Simulation summary

0.25 ML O(hcp)/Ru(0001)-(2×2), surface Ru atom (bonded to H and 9 Ru, and to C of the adsorbate; 1.2 Å below the adsorbate-free surface's top heavy atom) beside intact adsorbed Ru(EtCp)2, 0.99 nm⁻² coverage by r2SCAN on r2SCAN+rVV10 geometries => Bader charge of Ru (ground state) 0.06 e, Bader charge of Ru (with the core hole, counting its charge) -0.23 e